Calculated properties

With r2SCAN+rVV10, we obtain for the reaction HfCl4 → HfCl3* + Cl* (with further changes of bonds) on bare NiSi(010), in the setting Pnma, whose b is the shortest axis (1.13 nm² cell) (remark: the slab has a lower form) a Hf-Cl distance at the transition state (a bond that the reaction breaks) of 3.56 Å, a lower bound on the transition state's imaginary frequency of 27 cm-1 and a zero-point correction to the transition-state energy (relative to the separated reactants) of 0.02 eV.
Calculations on the reaction HfCl3* → HfCl2* + Cl* (further dissociation; following HfCl4 → HfCl3* + Cl*; the grafted Hf is bonded to three O of the surface) on bare wz-ZnO(10$\bar{1}$0) surface (1.34 nm² slab cell) with r2SCAN+rVV10 yield a Hf-Cl distance at the transition state (a bond that the reaction breaks) of 3.09 Å and a lower bound on the transition state's imaginary frequency of 55 cm-1.
Calculations on the etch step (*O)HfF3 + HCl(g) → *OH + HfClF3(g) (HCl breaking the last Hf-O back bond; once the site has reacted with 2 HF; Hf in place of the reacting Si atom; the site also has a dative bond to *OH) on OH-terminated SiO$_{2}$(101) (α-cristobalite, single silanols, 4.9 OH nm⁻²) (periodic slab with a lateral area of 1.63 nm²) with r2SCAN+rVV10 (remark: the reference surface relaxed to a lower form; the saddle covers only a later part of the step) yield a Hf-Cl distance at the transition state (a bond that the reaction forms) of 2.84 Å, a O-H distance at the transition state (a bond that the reaction forms) of 1.37 Å, a Cl-H distance at the transition state (a bond that the reaction breaks) of 1.44 Å, a Hf-O distance at the transition state (a bond that the reaction breaks, shortest of 3) of 2.10 Å, a Hf-O distance at the transition state (a bond that the reaction breaks, longest of 3) of 2.60 Å and a lower bound on the transition state's imaginary frequency of 364 cm-1.
With r2SCAN+rVV10, we obtain for the reaction HfCl4 → HfCl3* + Cl* on bare TiC(100) surface (lateral cell area: 1.21 nm²) a Hf-Cl distance at the transition state (a bond that the reaction breaks) of 3.99 Å, a lower bound on the transition state's imaginary frequency of 75 cm-1 and a zero-point correction to the transition-state energy (relative to the separated reactants) of 0.02 eV.
With r2SCAN+rVV10, we obtain for the etch step *Hf + *OH + HCl(g) → *Hf-Cl + H2O(g) (HCl turning OH into H2O; once the site has reacted with 1 HCl) on clean ($\bar{1}$11) facet of m-HfO$_{2}$ (lateral cell area of 1.31 nm²) a Hf-Cl distance at the transition state (a bond that the reaction forms) of 2.82 Å, a O-H distance at the transition state (a bond that the reaction forms) of 1.60 Å, a Cl-H distance at the transition state (a bond that the reaction breaks) of 1.36 Å, a O-Hf distance at the transition state (a bond that the reaction breaks, shorter of two) of 2.19 Å, a O-Hf distance at the transition state (a bond that the reaction breaks, longer of two) of 2.26 Å and a lower bound on the transition state's imaginary frequency of 114 cm-1.
With r2SCAN+rVV10, we obtain for the reaction HfCl4 → HfCl3* + Cl* on Co(0001), with a full layer of H in fcc hollows (0.84 nm² cell) a Hf-Cl distance at the transition state (a bond that the reaction breaks) of 3.28 Å, a lower bound on the transition state's imaginary frequency of 25 cm-1 and a zero-point correction to the transition-state energy (relative to the separated reactants) of 0.02 eV.
With r2SCAN+rVV10, we obtain for the reaction HfCl4 → HfCl3* + Cl* on bare amorphous Al2O3 (1.11 nm² cell) (remark: one patch of a glass that a learned potential made) a Hf-Cl distance at the transition state (a bond that the reaction breaks) of 2.44 Å, a lower bound on the transition state's imaginary frequency of 52 cm-1 and a zero-point correction to the transition-state energy (relative to the separated reactants) of 0.03 eV.